DFT results

Q: What does HSE give for AgSnVO₅ [C2/c]?
A: The electronic permittivity is 4.03, the refractive index is 2.01, the birefringence is 0.103, the reflectance below the gap is 0.112 and the electronic polarisability is 13.0 Å³ per formula unit.

Q: What does r2SCAN and HSE06 give for Ba₃Cu₂Al₂F₁₆ [P2₁]?
A: The electronic permittivity is 2.26, the ionic permittivity is 6.77, the refractive index is 1.50, the birefringence is 0.015, the reflectance below the gap is 0.040 and the electronic polarisability is 21.8 Å³ per formula unit.

Measurements on CaAl9ZrO15(BO3) (P63/m) find a refractive index of 1.787 (painite, at 589 nm, along c) and a size of the birefringence of 0.029 (painite, single crystal, at 589 nm).
Q: What does r²SCAN give for CaAl9ZrO15(BO3) [P63/m]?
A: The electronic permittivity is 3.25, the ionic permittivity is 9.22, the refractive index is 1.80, the birefringence is 0.040, the reflectance below the gap is 0.082 and the electronic polarisability is 28.5 Å³ per formula unit.

Q: What does r²SCAN give for Cu₄HfS₄ [I4̄2m]?
A: The electronic permittivity is 7.66, the ionic permittivity is 1.38, the refractive index is 2.77, the birefringence is 0.035, the reflectance below the gap is 0.220 and the electronic polarisability is 27.0 Å³ per formula unit.

Task: estimate the r²SCAN result for Sc₃GaO₆ [R3̄].
Answer: electronic permittivity 4.18, ionic permittivity 9.75, refractive index 2.04, birefringence 0.015, reflectance below the gap 0.118 and electronic polarisability 14.0 Å³ per formula unit

Q: What does r2SCAN+rVV10 and HSE06 give for C18H16MnN5O4 [P-1]?
A: The electronic permittivity is 3.11, the ionic permittivity is 1.86, the refractive index is 1.76, the birefringence is 0.317, the reflectance below the gap is 0.076 and the electronic polarisability is 40.4 Å³ per formula unit.

Task: estimate the HSE result for Ruddlesden-Popper barium orthostannate.
Answer: electronic permittivity 3.81, refractive index 1.95, birefringence 0.024, reflectance below the gap 0.104 and electronic polarisability 13.3 Å³ per formula unit

Q: What does HSE give for BiCu₂InSe₄ [I4̄2m]?
A: The electronic permittivity is 9.02, the refractive index is 3.00, the birefringence is 0.005, the reflectance below the gap is 0.250 and the electronic polarisability is 35.9 Å³ per formula unit.

Q: What does HSE give for CaLaFeCrO₆ [Pc]?
A: The electronic permittivity is 5.71, the refractive index is 2.39, the birefringence is 0.097, the reflectance below the gap is 0.168 and the electronic polarisability is 16.6 Å³ per formula unit.

Task: estimate the r²SCAN result for sperrylite (platinum diarsenide).
Answer: electronic permittivity 23.5, ionic permittivity 3.79, refractive index 4.85, birefringence 0.000, reflectance below the gap 0.433 and electronic polarisability 11.4 Å³ per formula unit

In experiments on Cs2S2O6 (P63mc), the refractive index is 1.5438 (at 589 nm, along c).
Task: estimate the r²SCAN result for cesium dithionate (Cs₂S₂O₆) [P6₃mc].
Answer: electronic permittivity 2.33, ionic permittivity 3.15, refractive index 1.53, birefringence 0.017, reflectance below the gap 0.044 and electronic polarisability 15.0 Å³ per formula unit

Task: estimate the HSE result for Ba₂MgSnS₅ [Cmc2₁].
Answer: electronic permittivity 5.21, refractive index 2.28, birefringence 0.086, reflectance below the gap 0.153 and electronic polarisability 32.5 Å³ per formula unit

Q: What does HSE give for Ca₂CrRuO₆ [C2/m]?
A: The electronic permittivity is 6.33, the refractive index is 2.52, the birefringence is 0.039, the reflectance below the gap is 0.186 and the electronic polarisability is 16.9 Å³ per formula unit.

Task: estimate the r²SCAN result for ZnTaO3 [P-1].
Answer: electronic permittivity 5.41, ionic permittivity 21.5, refractive index 2.33, birefringence 0.331, reflectance below the gap 0.159 and electronic polarisability 9.72 Å³ per formula unit

Q: What does r2SCAN+U and HSE06 give for Sr₂La₂Cr₃MoO₁₂ [C2/m]?
A: The electronic permittivity is 5.06, the ionic permittivity is 17.9, the refractive index is 2.25, the birefringence is 0.057, the reflectance below the gap is 0.148 and the electronic polarisability is 32.7 Å³ per formula unit.

Q: What does HSE give for AgZnAsO4 [I-4]?
A: The electronic permittivity is 3.16, the refractive index is 1.78, the birefringence is 0.052, the reflectance below the gap is 0.078 and the electronic polarisability is 10.2 Å³ per formula unit.